r²SCAN+rVV10 predicts that a top Y atom (originally bonded to 5 O) carrying 1 SCH3 (the surface has 1 H on its O atoms) on pristine bixbyite Y₂O₃(111) surface (1.94 nm^2 surface supercell) (remark: a state may be metastable) has a Bader charge of the Y atom of 2.15 e, a total Bader charge of the ligands of -0.74 e, an outward displacement of the Y atom of -0.02 Å, a length of the Y atom's shortest bond to the surface of 2.13 Å and a number of the Y atom's remaining bonds to the surface of 4.